DFT results

rev-vdW-DF2 run on cubic SnH4 (tin tetrahydride) in I-43m, #217 (remark: doubtful) finished: directional harmonic mean hole mass ⟨1/mh*⟩⁻¹ = 0.989 m_e
HSE run on monoclinic ordered Pb2CdTe0.5S0.5Se2 in C2, #5, -0.8% equibiaxial strain in (100) finished: calculated lowest direct bandgap = 1.057 eV
GGA-PBEsol run on rhombohedral LaMg2O6Sb in R3, #146 finished: Debye temperature from elastic wave velocities = 484.6 K
rSCAN run on C7F5N in Pc (remark: doubtful: it includes the strain energy of another functional's geometry) finished: heat of formation = -0.5 eV per atom